DFT results

CO on InP(100)(2×2) terminated by P dimers carrying one H per dimer, coverage 0.72 per nm², intact; RPBE-D3//r2SCAN+rVV10 (remark: not checked against measurements; at best metastable, as a reacted form is lower in r2SCAN+rVV10; a bond of the surface opens); adsorbate binding energy E_b (more negative = stronger binding) -0.15 eV
shorted FeCAP made of (001)-oriented Pca21 Hf₀.₅Zr₀.₅O₂ and Mo(110) electrodes, 8 cation planes thick, ordered alloy, bcc Mo strained to fit the film, abrupt single-domain model, polarization counted from cubic fluorite, with Ti in place of the metal of the electrode's first plane at its top interface, polarized away from the top interface; LDA on r2SCAN+rVV10 geometries (remark: the same calculation in HSE06 missed its lab check); Φ_n (P pointing away from the interface) 0.85 eV; electron Schottky barrier height with polarization pointing toward the interface 1.34 eV; hole Schottky barrier height with polarization pointing away from the interface 3.15 eV; hole Schottky barrier height with polarization pointing toward the interface 2.65 eV
amorphous SiO₂ surface with 1.4 free OH/nm², etch step (*O)2SiF2 + HF(g) + H2O(g) → (*O)SiF3 + *OH + H2O(g) (HF breaking the Si-O back bond, with H2O as the proton's relay; once the site has reacted with 1 HF), at the Si that starts bonded to F at 1.58, F at 1.58, O at 1.59 and O at 1.60 Å, whose 1.60 Å bond breaks, 1.45 nm² cell; r2SCAN+rVV10 (remark: one patch of a glass that a learned potential made; one site of one small amorphous model; the surface is metastable, as it has a lower form); ZPVE correction to ΔE_coads of the two molecules in the pre-reaction state 0.17 eV; zero-point vibrational energy (ZPVE) correction to the reaction energy, with reactants and products at infinite separation 0.09 eV
hydroxylated rutile SnO₂ (110) surface with terminal and bridging OH densities of 4.7 and 4.7 nm⁻² respectively, reaction O-InCl2* + H2O → O-InCl(OH)* + HCl (co-reactant's ligand exchange; following O-H* + InCl3 → O-InCl2* + HCl; the grafted In is bonded to one O and one OH of the surface), 1.29 nm² cell; r2SCAN+rVV10 (remark: sensitive to the slab's thickness); Bader charge on the reacting In atom in the transition state 1.87 e; Bader charge on the reacting Cl atom in the transition state -0.57 e; Bader charge on the reacting O atom in the transition state -1.26 e; Bader charge on the reacting H atom in the transition state 0.50 e
m-HfO₂, pair made of substitutional In on the Hf site and substitutional Sn on the Hf site (In_Hf–Sn_Hf), charge -1, atom: Sn with 7 O at 2.04 to 2.43 Å, part of the defect; r2SCAN; Sn Bader charge q (ground state) 2.56 e
reaction Ni(CH2CHCH2)2* + H* → Ni(CH2CHCH2)* + CH3CHCH2* on Ni-terminated δ-Ni2Si(100) (axes b < a < c) precovered with 7.6 H per nm², 1.05 nm² cell; r2SCAN+rVV10//rev-vdW-DF2 (remark: the same calculation in rev-vdW-DF2 missed its lab check on clean surfaces' barriers; the layer rearranges into a higher form than its reference, and a lower one may exist); reaction barrier referenced to the separately adsorbed reactants 0.55 eV
β-Si₃N₄(0001) with 6.0 NH₂/nm² and 6.0 NH/nm², band of the symmetric C-H stretch of CH3 bonded to O (2 modes per cell) at the reacting site after the step N-H* + SiPh(OMe)3 → N-SiPh(OMe)2* + MeOH, 1.5 nm² cell; r2SCAN+rVV10 (remark: such values missed their lab check in r2SCAN+rVV10; the product may have lower forms); ν̃_harm of the band's lowest-wavenumber component 2979 cm-1; max. harmonic freq. in the band 2988 cm-1; harmonic frequency ω seen with the IR field perpendicular to the surface plane 2987 cm-1; harmonic IR band position for light polarized parallel to the surface 2980 cm-1
the reaction Sc(Me-amd)3* → Sc(Me-amd)2* + Me-amd* on Al/Sc-terminated Al3Sc(111) precovered with 3.4 C2H5 per nm², 2.03 nm² cell, Me-amd: N,N'-dimethylacetamidinate; rev-vdW-DF2 (remark: this method missed its lab check on clean surfaces' barriers; the saddle has no imaginary mode on a rigid slab); intrinsic activation energy of the surface step, from the adsorbed reactant 0.49 eV; transition-state level on the energy profile, with the gas-phase reactant as zero -0.92 eV; transition-state energy relative to that on the clean surface, both referenced to the gas phase 1.51 eV